Calculated properties

| crystal | system | theory | remark | result |
|---|---|---|---|---|
| bare a-Al₂O₃ | MoOCl4 adsorbed, 1.11 nm² surface unit cell | transition-state theory on ωB97M-V//r2SCAN+rVV10 | not checked against measurements; one patch of a glass that a learned potential made; the adsorbed molecule has a nearly broken bond | Arrhenius activation energy of molecular desorption at 250 °C 2.30 eV; log10 of the first-order rate constant for molecular desorption in s⁻¹ at 150 °C -9.8; log10 of the first-order rate constant for molecular desorption in s⁻¹ at 250 °C -4.6; log10 of the first-order rate constant for molecular desorption in s⁻¹ at 350 °C -1.0; log10 of the first-order rate constant for molecular desorption in s⁻¹ at 450 °C 1.5 |
| methyl-terminated amorphous SiO₂ with residual OH (2.8 Si-CH₃ and 1.4 OH per nm²), a model of SiOCH | MoO2Br2 adsorbed, 1.45 nm² surface unit cell | transition-state theory on optB88-vdW//r2SCAN+rVV10 | not checked against measurements; one patch of a glass that a learned potential made; the slab may have a lower form | Arrhenius activation energy of molecular desorption at 250 °C 0.74 eV; log10 of the first-order rate constant for molecular desorption in s⁻¹ at 150 °C 8.6; log10 of the first-order rate constant for molecular desorption in s⁻¹ at 250 °C 10.3; log10 of the first-order rate constant for molecular desorption in s⁻¹ at 350 °C 11.4; log10 of the first-order rate constant for molecular desorption in s⁻¹ at 450 °C 12.2 |
| amorphous Si₃N₄, surface groups: 4.3 NH₂/nm² + 4.3 NH/nm² | tricarbonyl(2,3-dimethylbutadiene)ruthenium adsorbed on a full inhibitor layer of acetic acid (bound by AcOH + NH2* → C2H3O2* + NH3; 4.3 per nm²), less one molecule per cell,, 1.16 nm² surface unit cell | transition-state theory on rev-vdW-DF2//r2SCAN+rVV10 | not checked against measurements; one patch of a glass that a learned potential made; the slab has a lower form; with estimated vibrations | Arrhenius activation energy of molecular desorption at 250 °C 0.57 eV; log10 of the first-order rate constant for molecular desorption in s⁻¹ at 150 °C 11.6; log10 of the first-order rate constant for molecular desorption in s⁻¹ at 250 °C 13.0 |
| bare TiN(100) | tricarbonyl(trimethylenemethane)ruthenium adsorbed on a full inhibitor layer of benzenethiol (bound by PhSH → C6H5S* + ½ H2; 2.8 per nm²), less one molecule per cell,, 1.78 nm² cell | transition-state theory on optB88-vdW//r2SCAN+rVV10 | not checked against measurements; its electronic state is in doubt; with estimated vibrations | Arrhenius activation energy of molecular desorption at 250 °C 1.16 eV; log10 of the first-order rate constant for molecular desorption in s⁻¹ at 150 °C 5.6; log10 of the first-order rate constant for molecular desorption in s⁻¹ at 250 °C 8.2; log10 of the first-order rate constant for molecular desorption in s⁻¹ at 350 °C 10.0 |